Formula; Case; Method; Remark; Zr 3d5/2 BE shift from the substrate signal [eV]
hydroxylated monoclinic ZrO2(001), with 7.5 bridging OH per nm²; "surface Zr atom (bonded to 6 O, and to N of the adsorbate; 1.0 Å below the adsorbate-free surface's top heavy atom) beside the adsorbed product of the step O-H* + Zr(NEtMe)4 → O-Zr(NEtMe)3* + HNEtMe, coverage 0.93 per nm²"; HSE06 ΔSCF on r2SCAN+rVV10 geometries; "its lab check passed, but had no case like this; the product may have lower forms; less sure for a transition metal in a compound"; -0.05